Formula; Symmetry; Theory; Result
Ta3V3Sn2; R32, #155; DFT-r2SCAN; "electrons per atom (filled shells, Sn 5p) 3.1; band centre from the Fermi level (filled shells, Sn 5p) -3.50 eV"
C16H15ClN4O2; P-1; r²SCAN+rVV10; "electrons per atom (filled shells, C 2p) 2.6; band centre from the valence band top (filled shells, C 2p) -5.64 eV; electrons per atom (filled shells, H 1s) 0.7; band centre from the valence band top (filled shells, H 1s) -5.94 eV; electrons per atom (filled shells, O 2p) 4.6; band centre from the valence band top (filled shells, O 2p) -3.59 eV"
LaYPd5Si2; P4/mmm; DFT-r2SCAN; "electrons per atom (filled shells, Pd 4d) 9.3; band centre from the Fermi level (filled shells, Pd 4d) -3.49 eV; electrons per atom (filled shells, Si 3p) 3.0; band centre from the Fermi level (filled shells, Si 3p) -3.66 eV"
ScPd2Sb; Fm-3m, #225; DFT-r2SCAN; "electrons per atom (filled shells, Sc 3d) 1.8; band centre from the Fermi level (filled shells, Sc 3d) -2.86 eV; electrons per atom (filled shells, Pd 4d) 9.4; band centre from the Fermi level (filled shells, Pd 4d) -3.60 eV; electrons per atom (filled shells, Sb 5s) 1.5; band centre from the Fermi level (filled shells, Sb 5s) -10.53 eV"
EuNiB3O7; Cmme, #67; r²SCAN+U; "electrons per atom (filled shells, B 2p) 1.0; band centre from the Fermi level (filled shells, B 2p) -6.54 eV; electrons per atom (filled shells, O 2p) 4.9; band centre from the Fermi level (filled shells, O 2p) -4.24 eV"
Ta4Pd3Se16; C2/m; r²SCAN+rVV10; "electrons per atom (filled shells, Pd 4d) 8.8; band centre from the Fermi level (filled shells, Pd 4d) -4.08 eV; electrons per atom (filled shells, Ta 5d) 3.7; electrons per atom (filled shells, Se 4p) 4.3; band centre from the Fermi level (filled shells, Se 4p) -3.45 eV"
Y2Pd2Zn15; R-3m, #166; DFT-r2SCAN; "electrons per atom (filled shells, Y 4d) 2.8; band centre from the Fermi level (filled shells, Y 4d) -2.17 eV; electrons per atom (filled shells, Pd 4d) 9.5; band centre from the Fermi level (filled shells, Pd 4d) -3.13 eV; electrons per atom (filled shells, Zn 3d) 10; band centre from the Fermi level (filled shells, Zn 3d) -7.69 eV"
Ti2MnNiPt2Al2; P-4m2, #115; DFT-r2SCAN; "electrons per atom (filled shells, Pt 5d) 8.9; band centre from the Fermi level (filled shells, Pt 5d) -5.04 eV; electrons per atom (filled shells, Al 3p) 2.6; band centre from the Fermi level (filled shells, Al 3p) -4.18 eV"
Sr2Ag4ZnGa3; P-4m2, #115; DFT-r2SCAN; "electrons per atom (filled shells, Ga 4p) 2.8; band centre from the Fermi level (filled shells, Ga 4p) -2.22 eV"
BiSbO4; P21/c, #14; DFT-r2SCAN; "electrons per atom (filled shells, Bi 6s) 1.8; band centre from the valence band top (filled shells, Bi 6s) -8.24 eV; electrons per atom (filled shells, Bi 6p) 1.2; band centre from the valence band top (filled shells, Bi 6p) -4.29 eV; electrons per atom (filled shells, Sb 5s) 0.7; band centre from the valence band top (filled shells, Sb 5s) -8.74 eV"
Na2BiAsTe4; P2/m, #10; r²SCAN+rVV10; "electrons per atom (filled shells, Bi 6s) 2.0; band centre from the valence band top (filled shells, Bi 6s) -10.30 eV; electrons per atom (filled shells, Bi 6p) 2.5; band centre from the valence band top (filled shells, Bi 6p) -3.48 eV; electrons per atom (filled shells, As 4s) 2.0; band centre from the valence band top (filled shells, As 4s) -10.20 eV"
TiV2Cr2; Cmcm, #63; DFT-r2SCAN; "electrons per atom (filled shells, Ti 3d) 2.9; band centre from the Fermi level (filled shells, Ti 3d) -1.65 eV; electrons per atom (filled shells, V 3d) 3.9; band centre from the Fermi level (filled shells, V 3d) -1.42 eV; electrons per atom (filled shells, Cr 3d) 5.2; band centre from the Fermi level (filled shells, Cr 3d) -1.62 eV"
C18H17FO2S; P-1; r²SCAN+rVV10; "electrons per atom (filled shells, C 2p) 2.8; band centre from the valence band top (filled shells, C 2p) -4.82 eV; electrons per atom (filled shells, H 1s) 0.7; band centre from the valence band top (filled shells, H 1s) -5.36 eV; electrons per atom (filled shells, O 2p) 4.5; band centre from the valence band top (filled shells, O 2p) -4.29 eV"
Ba2Sr6PdPt; Fm-3m, #225; DFT-r2SCAN; "electrons per atom (filled shells, Ba 5p) 6.0; band centre from the Fermi level (filled shells, Ba 5p) -14.90 eV; electrons per atom (filled shells, Pd 4d) 9.8; band centre from the Fermi level (filled shells, Pd 4d) -2.72 eV; electrons per atom (filled shells, Pt 5d) 9.6; band centre from the Fermi level (filled shells, Pt 5d) -2.86 eV"
VPd6Te; P4/mmm, #123; DFT-r2SCAN; "electrons per atom (filled shells, Te 5p) 3.9; band centre from the Fermi level (filled shells, Te 5p) -5.05 eV"
K3Hg2SbO6; C2/m; DFT-r2SCAN; "electrons per atom (filled shells, Sb 5p) 1.1; band centre from the valence band top (filled shells, Sb 5p) -4.14 eV; electrons per atom (filled shells, O 2p) 5.1; band centre from the valence band top (filled shells, O 2p) -2.17 eV"
EuMgNi2Ge2; P-3m1; DFT-r2SCAN; "electrons per atom (filled shells, Eu 5d) 1.8; band centre from the Fermi level (filled shells, Eu 5d) -2.94 eV; electrons per atom (filled shells, Eu 4f) 6.8; band centre from the Fermi level (filled shells, Eu 4f) -0.38 eV; electrons per atom (filled shells, Ni 3d) 8.9; band centre from the Fermi level (filled shells, Ni 3d) -2.01 eV"
TiCoPdZn; P4mm, #99; DFT-r2SCAN; "electrons per atom (filled shells, Ti 3d) 2.9; band centre from the Fermi level (filled shells, Ti 3d) -2.48 eV; electrons per atom (filled shells, Co 3d) 7.9; band centre from the Fermi level (filled shells, Co 3d) -2.41 eV; electrons per atom (filled shells, Pd 4d) 9.4; band centre from the Fermi level (filled shells, Pd 4d) -3.85 eV"
BeGeP2; I-42d, #122; DFT-r2SCAN; "electrons per atom (filled shells, Ge 4s) 1.3; band centre from the valence band top (filled shells, Ge 4s) -9.60 eV; electrons per atom (filled shells, Ge 4p) 2.4; electrons per atom (filled shells, P 3p) 3.6; band centre from the valence band top (filled shells, P 3p) -3.30 eV"
Na2Zn2(C2O4)3·2H2O; P21/c; r²SCAN+rVV10; "electrons per atom (filled shells, Zn 3d) 10; band centre from the valence band top (filled shells, Zn 3d) -3.90 eV; electrons per atom (filled shells, H 1s) 0.4; band centre from the valence band top (filled shells, H 1s) -7.49 eV; electrons per atom (filled shells, C 2p) 1.9; band centre from the valence band top (filled shells, C 2p) -6.47 eV"
Rb3Ag2CaBr9; P-3m1, #164; r²SCAN+rVV10; "electrons per atom (filled shells, Rb 4p) 6.0; band centre from the Fermi level (filled shells, Rb 4p) -10.04 eV; electrons per atom (filled shells, Ag 4d) 9.6; band centre from the Fermi level (filled shells, Ag 4d) -3.77 eV; electrons per atom (filled shells, Br 4p) 5.6; band centre from the Fermi level (filled shells, Br 4p) -1.95 eV"
CoPt15Zn4; P4/mmm, #123; DFT-r2SCAN; "electrons per atom (filled shells, Co 3d) 7.5; band centre from the Fermi level (filled shells, Co 3d) -2.94 eV; electrons per atom (filled shells, Pt 5d) 9.0; band centre from the Fermi level (filled shells, Pt 5d) -3.42 eV; electrons per atom (filled shells, Zn 3d) 10; band centre from the Fermi level (filled shells, Zn 3d) -7.14 eV"
La2Cu2Zn; C2/c; DFT-r2SCAN; "electrons per atom (filled shells, Zn 3d) 9.9; band centre from the Fermi level (filled shells, Zn 3d) -7.13 eV"
Na2MnGeF6; R3, #146; r²SCAN+U; "electrons per atom (filled shells, F 2p) 5.7; band centre from the valence band top (filled shells, F 2p) -4.53 eV"